{"compound": "hcp zirconium", "method": "PBE", "lowest ω_opt(Γ) (< 0 if imaginary) [1/cm]": 76.22}
{"compound": "CaLa2NbO6", "space_group": "P21/c", "method": "MACE-MPA-0 (machine-learned potential)", "lowest ω_opt(Γ) (< 0 if imaginary) [1/cm]": 60.82}
{"compound": "Y₂MnAlO₆", "space_group": "P4/mmm", "method": "PET-OMat-S (machine-learned potential)", "lowest ω_opt(Γ) (< 0 if imaginary) [1/cm]": -142.1}
{"compound": "Si₃CSn₂", "space_group": "P3m1", "method": "PET-OMat-S (machine-learned potential)", "lowest ω_opt(Γ) (< 0 if imaginary) [1/cm]": 52.75}